Simulation summary

SevenNet-0 (machine-learned potential) run on Br6 K3 La1 [Fm-3m] finished: lowest optical phonon frequency at Γ (imaginary shown as negative) = -37.13 cm-1
DFT-PBEsol run on F2 Pb1 [P4₁2₁2] finished: me* = 0.72 m_0
DFT (LDA) run on Cu1 Pt1 [Pm-3m] finished: D(E) averaged from about 0.2 eV below to about 0.2 eV above EF = 1.009 states/eV per atom, average band velocity magnitude at EF = 3.206 10⁵ m/s, relative energy E_rel (reference: Amm2 structure) = -231.0 meV per atom
DFT (LDA) run on cubic SrSnO3 [Pm-3m] finished: isotropic shear modulus μ (Hill approximation) = 101.1 GPa, Young's modulus (Voigt–Reuss–Hill average) = 253.9 GPa, elastic stiffness c11 = 334.9 GPa, elastic stiffness c12 = 92.09 GPa, elastic stiffness c44 = 89.44 GPa